Simulation summary

At the r2SCAN+U level, Cr2O(PO4) (space group C2/c) (temp. 600 K) shows a lattice thermal conductivity (a) of 4.4 W/(m K), a lattice thermal conductivity (b) of 2.5 W/(m K) and a lattice thermal conductivity (c) of 2.9 W/(m K).
According to r2SCAN+rVV10, Cs6K3GaSb4 (space group P63/mmc) (temp. 300 K) has a lattice thermal conductivity (a) of 0.53 W/(m K), a lattice thermal conductivity (b) of 0.53 W/(m K) and a lattice thermal conductivity (c) of 0.44 W/(m K).
At the r²SCAN level, Cu2InBS4 (space group I-4) (at 600 K) shows a lattice thermal conductivity (a) of 2.0 W/(m K), a lattice thermal conductivity (b) of 2.0 W/(m K) and a lattice thermal conductivity (c) of 2.0 W/(m K).
According to r2SCAN+rVV10, P2S3 (space group Pmn21) (temp. 600 K) has a lattice thermal conductivity (a) of 3.8 W/(m K), a lattice thermal conductivity (b) of 0.47 W/(m K) and a lattice thermal conductivity (c) of 1.9 W/(m K).
At the r²SCAN level, La4N2S3 (space group C2/c) (temp. 300 K) shows a lattice thermal conductivity of 1.8 W/(m K), an isotopically pure lattice thermal conductivity of 1.8 W/(m K), a lattice thermal conductivity in 100 nm grains of 1.3 W/(m K), a lattice thermal diffusivity of 1.2 mm²/s, an isochoric heat capacity of 1.57 MJ/(m³ K) and a heat capacity weighted anharmonic linewidth percent of frequency of 2.7.
At the r²SCAN level, Cu2MnInS4 (space group I-42m) (temp. 300 K) (remark: metallic, and in good metals electrons carry most of the heat; the lattice part leaves out scattering by electrons, so may be too high) shows a lattice thermal conductivity (a) of 12 W/(m K), a lattice thermal conductivity (b) of 12 W/(m K) and a lattice thermal conductivity (c) of 10 W/(m K).
According to r2SCAN+rVV10, ZnIr2Te4 (space group Fd-3m) (at 600 K) has a lattice thermal conductivity of 6.3 W/(m K), an isotopically pure lattice thermal conductivity of 6.4 W/(m K), a lattice thermal conductivity in 100 nm grains of 3.2 W/(m K), a lattice thermal diffusivity of 3.9 mm²/s, an isochoric heat capacity of 1.64 MJ/(m³ K) and a heat capacity weighted anharmonic linewidth percent of frequency of 1.0.
At the r2SCAN+rVV10 level, MgAl2Se4 (space group R-3m) (at 600 K) shows a lattice thermal conductivity (a) of 7.3 W/(m K), a lattice thermal conductivity (b) of 7.3 W/(m K) and a lattice thermal conductivity (c) of 1.1 W/(m K).
According to r2SCAN+U, ZnV2O4 (space group I41/a) (temp. 600 K) has a lattice thermal conductivity of 12 W/(m K), an isotopically pure lattice thermal conductivity of 12 W/(m K), a lattice thermal conductivity in 100 nm grains of 6.9 W/(m K), a lattice thermal diffusivity of 3.2 mm²/s, an isochoric heat capacity of 3.61 MJ/(m³ K) and a heat capacity weighted anharmonic linewidth percent of frequency of 2.1.
According to r2SCAN+rVV10, KErS2 (space group R-3m) (at 600 K) has a lattice thermal conductivity (a) of 3.0 W/(m K), a lattice thermal conductivity (b) of 3.0 W/(m K) and a lattice thermal conductivity (c) of 1.6 W/(m K).
At the r²SCAN level, Hf2N2S (space group P63/mmc) (at 600 K) shows a lattice thermal conductivity (a) of 10 W/(m K), a lattice thermal conductivity (b) of 10 W/(m K) and a lattice thermal conductivity (c) of 5.2 W/(m K).
At the r2SCAN+U level, LiFeSi2O6 clinopyroxene (space group P21/c) (temp. 600 K) shows a lattice thermal conductivity of 2.8 W/(m K), an isotopically pure lattice thermal conductivity of 2.8 W/(m K), a lattice thermal conductivity in 100 nm grains of 2.6 W/(m K), a lattice thermal diffusivity of 0.82 mm²/s, an isochoric heat capacity of 3.48 MJ/(m³ K) and a heat capacity weighted anharmonic linewidth percent of frequency of 5.5.
According to r²SCAN, Zr2Ni2InBi (space group I-42d) (temp. 300 K) has a lattice thermal conductivity of 9.9 W/(m K), an isotopically pure lattice thermal conductivity of 10 W/(m K), a lattice thermal conductivity in 100 nm grains of 5.8 W/(m K), a lattice thermal diffusivity of 4.9 mm²/s, an isochoric heat capacity of 2.00 MJ/(m³ K) and a heat capacity weighted anharmonic linewidth percent of frequency of 0.61.
According to r2SCAN+U, BaGd2NiO5 (space group Immm) (temp. 300 K) has a lattice thermal conductivity (a) of 3.6 W/(m K), a lattice thermal conductivity (b) of 2.9 W/(m K) and a lattice thermal conductivity (c) of 2.3 W/(m K).
According to r²SCAN, Sr3TiGe2O9 (space group P-3m1) (temp. 600 K) has a lattice thermal conductivity (a) of 4.6 W/(m K), a lattice thermal conductivity (b) of 4.6 W/(m K) and a lattice thermal conductivity (c) of 4.3 W/(m K).
According to r²SCAN, MgTa2O6 (space group Pmn21) (temp. 600 K) has a lattice thermal conductivity of 2.9 W/(m K), an isotopically pure lattice thermal conductivity of 2.9 W/(m K), a lattice thermal conductivity in 100 nm grains of 2.6 W/(m K), a lattice thermal diffusivity of 0.90 mm²/s, an isochoric heat capacity of 3.23 MJ/(m³ K) and a heat capacity weighted anharmonic linewidth percent of frequency of 6.8.